{"formula": "Ga3Sn2", "sg": "R-3m", "xc": "BLYP", "remark": "doubtful: it includes the strain energy of another functional's geometry", "E_f [eV/atom]": 0.2}
{"formula": "Cd2SnS3", "sg": "P-3m1", "xc": "revTPSS", "remark": "doubtful: it includes the strain energy of another functional's geometry", "E_f [eV/atom]": -0.5}
{"formula": "BaOsF6", "sg": "R-3", "xc": "PBEsol", "E_f [eV/atom]": -2.5}
{"formula": "BeHg3S4", "sg": "R3m", "xc": "OFR2", "remark": "doubtful: it includes the strain energy of another functional's geometry", "E_f [eV/atom]": -0.3}
{"formula": "Sr2AuSb", "sg": "Fm-3m", "xc": "PBEsol", "E_f [eV/atom]": -0.9}
{"formula": "Fe3Sn4", "sg": "C2/m", "xc": "PBEsol", "E_f [eV/atom]": 0.0}
{"formula": "FeNiSi", "sg": "P63/mmc", "xc": "mBEEF", "remark": "doubtful: it includes the strain energy of another functional's geometry", "E_f [eV/atom]": -0.3}
{"formula": "HgPbZn2Te4", "sg": "C2/m", "xc": "PET-OMAD-S (machine-learned potential)", "E_f [eV/atom]": -0.2}
{"formula": "TaWNb2Si4As4", "sg": "I4mm", "xc": "HSE06", "E_f [eV/atom]": -0.5}
{"formula": "Ti6RuTeSe", "sg": "P-62c", "xc": "MS-B86bl", "remark": "doubtful: it includes the strain energy of another functional's geometry", "E_f [eV/atom]": -0.5}
{"formula": "ordered Zn0.6Hg0.4S0.8Se0.2", "sg": "I-4m2", "xc": "revTPSS", "remark": "doubtful: it includes the strain energy of another functional's geometry", "E_f [eV/atom]": -0.5}
{"formula": "Nb5Ru", "sg": "P4/mmm", "xc": "MACE-MPA-0 (machine-learned potential)", "E_f [eV/atom]": -0.1}
{"formula": "Ca2ScAgTe4", "sg": "P2/m", "xc": "r2SCAN", "E_f [eV/atom]": -1.3}
{"formula": "Pb2Hg2SSe3", "sg": "R3m", "xc": "MACE-MPA-0 (machine-learned potential)", "E_f [eV/atom]": -0.3}
{"formula": "ZrTaSTe3", "sg": "P3m1", "xc": "optB88-vdW", "E_f [eV/atom]": -0.8}
{"formula": "NiCu9", "sg": "Cm", "xc": "PBEsol", "E_f [eV/atom]": 0.0}
{"formula": "La2Pd4Pt2In", "sg": "C2/m", "xc": "r2SCAN", "E_f [eV/atom]": -0.9}
{"formula": "HfInS2", "sg": "R-3m", "xc": "PBEsol", "E_f [eV/atom]": -1.2}
{"formula": "Sr2ErPt4Al3", "sg": "P-4m2", "xc": "PBEsol", "E_f [eV/atom]": -0.9}
{"formula": "Ta2W4Mo", "sg": "R-3m", "xc": "LAK", "remark": "doubtful: it includes the strain energy of another functional's geometry", "E_f [eV/atom]": -0.1}
{"formula": "In8Al2P8BiSb", "sg": "Pm", "xc": "r2SCAN", "E_f [eV/atom]": -0.3}
{"formula": "Ba4SrMgN2Bi2", "sg": "Cmmm", "xc": "LAK", "remark": "doubtful: it includes the strain energy of another functional's geometry", "E_f [eV/atom]": -0.8}
{"formula": "ZnAsP", "sg": "I212121", "xc": "HSE06", "remark": "doubtful: it includes the strain energy of another functional's geometry", "E_f [eV/atom]": -0.2}
{"formula": "MnFe14Si", "sg": "Cmmm", "xc": "PBEsol", "E_f [eV/atom]": -0.1}
{"formula": "ordered PtSe1.6Te0.4", "sg": "P3m1", "xc": "MACE-MPA-0 (machine-learned potential)", "remark": "doubtful: it includes the strain energy of another functional's geometry", "E_f [eV/atom]": -0.4}
{"formula": "NbTe2", "sg": "P63/mmc", "xc": "rev-vdW-DF2", "E_f [eV/atom]": -0.4}
{"formula": "KSnSb", "sg": "P63mc", "xc": "r2SCAN", "E_f [eV/atom]": -0.4}
{"formula": "LiAlSnSe4", "sg": "I-4", "xc": "HSE06", "E_f [eV/atom]": -0.9}
{"formula": "Y4Ir3Au", "sg": "P4/mmm", "xc": "vdW-DF", "remark": "doubtful: it includes the strain energy of another functional's geometry", "E_f [eV/atom]": -1.0}
{"formula": "MnS6F2", "sg": "C2/m", "case": "ferromagnetically ordered", "xc": "rev-vdW-DF2", "E_f [eV/atom]": -0.7}
{"formula": "In2Ga3Al3Sb8", "sg": "P3m1", "xc": "r2SCAN", "E_f [eV/atom]": -0.2}
{"formula": "Hf2NbTe6", "sg": "C2/m", "xc": "r²SCAN+D3(BJ)", "remark": "doubtful: it includes the strain energy of another functional's geometry", "E_f [eV/atom]": -0.8}